PBEsol predicts that w-GaN:Y with Y at 33.3% of cation sites (film orientation (0001), -2% biaxial strain, single quasi-random Ga₃₂Y₁₆N₄₈ supercell, mono-domain) (remark: not checked against measurements) has a piezoelectric constant e33 of 1.31 C/m², a piezoelectric constant e31 of -0.74 C/m², a piezoelectric constant e15 of -0.55 C/m² and a piezoelectric constant e31,f of a clamped film of -1.42 C/m². r2SCAN+rVV10 gives the wurtzite polymorph of AlN (ε_biax = -3%, (0001) film, single ferroelectric domain) (remark: not checked against measurements) a piezoelectric constant e33 of 1.03 C/m², a piezoelectric constant e31 of -0.77 C/m², a piezoelectric constant e15 of -0.53 C/m² and a piezoelectric constant e31,f of a clamped film of -1.01 C/m². r2SCAN gives wurtzite AlN with O on 6.25% of the anion sites and compensating vacancies on 2.08% of the cation sites ((0001) film at 0% biaxial strain, Al47N45O3 cell, single domain) (remark: not checked against measurements) a piezoelectric constant e33 of 1.43 C/m², a piezoelectric constant e31 of -0.62 C/m², a piezoelectric constant e15 of -0.31 C/m² and a piezoelectric constant e31,f of a clamped film of -1.03 C/m². r2SCAN+rVV10 gives polar orthorhombic (Pca21) HfO2 with Al on 6.25% of the cation sites and compensating vacancies on 1.56% of the O sites ((001) film at 0% biaxial strain, one quasi-random Hf30Al2O63 cell, single domain, axis 1 the long one and 3 along the polarization as counted from fluorite) (remark: not checked against measurements) a piezoelectric constant e33 of -1.43 C/m², a piezoelectric constant e31 of -1.94 C/m², a piezoelectric constant e32 of -1.61 C/m², a piezoelectric constant e15 of -0.37 C/m² and a piezoelectric constant e24 of 0.85 C/m². PBEsol predicts that GaN (wurtzite), Mg content 16.7% and Nb content 8.33% of cation sites (zero stress, one Ga₃₆Mg₈Nb₄N₄₈ special quasirandom structure (SQS), single-domain) (remark: not checked against measurements) has a piezoelectric constant e33 of 1.06 C/m², a piezoelectric constant e31 of -0.40 C/m², a piezoelectric constant e15 of -0.26 C/m² and a piezoelectric constant e31,f of a clamped film of -0.76 C/m². HSE06 predicts that wurtzite AlN with In on 12.5% of the cation sites and Gd on 12.5% of the cation sites (stress-free, one quasi-random Al36In6Gd6N48 cell, single domain) (remark: not checked against measurements) has a piezoelectric constant e33 of 1.58 C/m², a piezoelectric constant e31 of -0.65 C/m², a piezoelectric constant e15 of -0.40 C/m² and a piezoelectric constant e31,f of a clamped film of -1.26 C/m². r2SCAN+rVV10 gives polar orthorhombic ZrO₂ (space group 29) with cation-site Al at 6.25% and compensating O vacancies on 1.56% of the O sublattice (one Zr₃₀Al₂O₆₃ quasi-random supercell as a single-domain (111) film, equibiaxial strain of 0%, Voigt axes set with 1 on the long axis and 3 on the polarization vector counted from the fluorite structure) (remark: not checked against measurements; functionals disagree widely) a piezoelectric constant e33 of -1.51 C/m². PBEsol gives polar Pca2₁ orthorhombic ZrO₂ ((001) film, +2% biaxial strain, single domain, axis 1 = long axis, axis 3 ∥ P (fluorite reference)) (remark: not checked against measurements) a piezoelectric constant e33 of -2.19 C/m², a piezoelectric constant e31 of -2.85 C/m², a piezoelectric constant e32 of -2.11 C/m², a piezoelectric constant e15 of -0.56 C/m² and a piezoelectric constant e24 of 0.62 C/m². r2SCAN predicts that wurtzite GaN:Si with 12.5% cation-site substitution and 4.17% of cation sites vacant for charge compensation (zero stress, one Ga₄₀Si₆N₄₈ special quasirandom structure (SQS), single-domain) (remark: not checked against measurements) has a piezoelectric constant e33 of 0.75 C/m², a piezoelectric constant e31 of -0.36 C/m², a piezoelectric constant e15 of -0.28 C/m² and a piezoelectric constant e31,f of a clamped film of -0.54 C/m². PBEsol predicts that wurtzite GaN with Lu on 33.3% of the cation sites ((0001) film at -2% biaxial strain, one quasi-random Ga32Lu16N48 cell, single domain) (remark: not checked against measurements) has a piezoelectric constant e33 of 1.10 C/m², a piezoelectric constant e31 of -0.58 C/m², a piezoelectric constant e15 of -0.41 C/m² and a piezoelectric constant e31,f of a clamped film of -1.12 C/m². PBEsol predicts that polar orthorhombic (Pca21) ZrO2 with Y on 12.5% of the cation sites, Ti on 6.25% of the cation sites and compensating vacancies on 3.12% of the O sites (stress-free, one quasi-random Zr26Y4Ti2O62 cell, single domain, axis 1 the long one and 3 along the polarization as counted from fluorite) (remark: not checked against measurements; the polar phase is strongly distorted) has a piezoelectric constant e33 of -0.54 C/m², a piezoelectric constant e31 of -0.30 C/m², a piezoelectric constant e32 of -0.57 C/m², a piezoelectric constant e15 of 0.03 C/m² and a piezoelectric constant e24 of 0.86 C/m². r2SCAN+rVV10 gives HfO₂ (Pca2₁) doped with Ce at 6.25% of the cation sublattice (one Hf₃₀Ce₂O₆₄ quasi-random supercell as a single-domain (111) film, equibiaxial strain of -2%, Voigt axes set with 1 on the long axis and 3 on the polarization vector counted from the fluorite structure) (remark: not checked against measurements) a piezoelectric constant e33 of -1.80 C/m², a piezoelectric constant e31 of -1.21 C/m², a piezoelectric constant e32 of -1.51 C/m², a piezoelectric constant e15 of -0.10 C/m² and a piezoelectric constant e24 of 0.70 C/m².